Calculated properties

Task: estimate the DFT (r2SCAN) result for Sb$_{2}$O$_{2}$Se in Immm (at 2 gigapascals).
Answer: a-axis length 3.813 Å, lattice parameter b 4.091 Å, unit-cell parameter c 12.99 Å, ρ 5.811 g/cm³, ⟨d$_{NN}$⟩ 2.354 Å and min. Se–1NN distance 2.848 Å